TaNb3P4 [C2, monoclinic] by HSE03 (remark: doubtful: it includes the strain energy of another functional's geometry) => formation energy referenced to the I41md phases of NbP and TaP -0.841 meV/atom
TaNbP2 [Pc, monoclinic] by GGA-PBEsol => formation energy referenced to the I41md phases of NbP and TaP -1.568 meV/atom